r2SCAN+rVV10 predicts that a free-standing (101) film of 6 cation layers cut from tetragonal (P42/nmc) Hf0.5Zr0.5O2 (indexed on a 3.6 × 3.6 × 5.2 Å cell, Hf and Zr in alternate planes, with 2 H2O taken up on each face, doped with 2 Y for Hf and 1 O vacancy per 45 Å² cell, dopants in the middle layers) (remark: not checked against measurements) has a solution energy (taking up bixbyite Y2O3 and giving off monoclinic HfO2) of -0.262 eV per Y.